* Sn (tin) in Fm3̄m, #225: GGA-PBEsol (remark: doubtful: the k-mesh, or the interpolation on it, may be too coarse) ΔE relative to I4/mmm 15.02 meV atom⁻¹
* VMo₂ in P2₁/m, #11: WC (remark: doubtful: it includes the strain energy of another functional's geometry) ΔE relative to I4/mmm 36.15 meV atom⁻¹
* SnTe (tin telluride) in F4̄3m, #216: RPA@r2SCAN ΔE relative to I4/mmm 335.3 meV atom⁻¹
* HgF (mercurous fluoride) in P6₃mc, #186: HSE12 (remark: doubtful: it includes the strain energy of another functional's geometry) ΔE relative to I4/mmm 414.9 meV atom⁻¹
* SnSe (tin selenide) in P6₃mc, #186: RPA@r2SCAN (remark: doubtful: it includes the strain energy of another functional's geometry) ΔE relative to I4/mmm 153.2 meV atom⁻¹
* AgCu₈ in P3̄1m, #162: GGA-PBEsol ΔE relative to I4/mmm 7.64 meV atom⁻¹
* Ag₂Zn₅Al in I4/mmm, #139, initial space group I4mm: WC (remark: doubtful: it includes the strain energy of another functional's geometry) ΔE relative to I4/mmm 0.030 meV atom⁻¹
* CaO₂ (calcium peroxide) in Fm3̄m, #225: SCAN (remark: doubtful: it includes the strain energy of another functional's geometry) ΔE relative to I4/mmm 766.9 meV atom⁻¹